Simulation summary

Calculations on Ca4Ru4BC3 in I4mm with HISS yield a volume per atom of 19.8 Å^3/atom.
With M06-SX, we obtain for As1 Ba4 Mg4 O2 P3 in Amm2, #38 a calculated energy gap of 1.01 eV.
Calculations on Heusler TiPd2In with DFT-r2SCAN yield a calculated energy gap of 0.00 eV.
Calculations on Au8 Sn1 in I4/mmm, #139 with WC yield an electronic density of states near the Fermi level (within about 0.4 eV) of 0.307 states/eV per atom.
With DFT (LDA), we obtain for Ag4 Ca4 Cl3 I1 Te4 in Cm, #8 (remark: doubtful: it includes the strain energy of another functional's geometry) an energy relative to the composition-weighted average of CaAgTeI and CaAgTeCl in their R-3m forms of 27.39 meV atom⁻¹.
With DFT-HSE06, we obtain for Mg substituting for Cu in Cu2SnTe3 in Cm (1 in 10) an electronic density of states near the Fermi level (within about 0.4 eV) of 0.211 states/eV per atom.
With DFT-r2SCAN, we obtain for Co1 Fe1 Ni2 in P4/mmm, #123 an electronic density of states near the Fermi level (within about 0.4 eV) of 0.590 states/eV per atom, a spin polarization near the Fermi level of -53.30 % and a highest spin magnetic moment among all atomic sites of 3.047 μB.
Calculations on neutral Cd on the Te site (Cd_Te) (site 3 of 6) in ordered CdSe0.25Te0.75 in Pm, #6 (supercell size: 32 atoms, reference: pure elements) with vdW-DF-C09 (remark: doubtful: it includes the strain energy of another functional's geometry) yield an E_f of 2.93 eV.